DFT results

A native In interstitial in In17Mo4S32 (R3m, no. 160) was studied in r2SCAN, where its Eb of one added In atom equals 0.08 eV, its volume change on inserting one In atom equals 31.6 Å³ and its ΔM_tot of the cell on adding one In atom equals -1 Bohr magnetons.